{"compound": "YNi4In", "space_group": "F-43m, No. 216", "method": "r2SCAN", "lattice constant a [Å]": 6.988, "expt.": "a = 7.034 Å (MgCu4Sn type)"}
{"compound": "magnesium germanide", "space_group": "P31m, No. 157", "system": "neutral H_{i}, Ge-rich case, periodic cell with 27 atoms", "method": "rev-vdW-DF2", "remark": "doubtful: it includes the strain energy of another functional's geometry", "E_f [eV]": 0.35}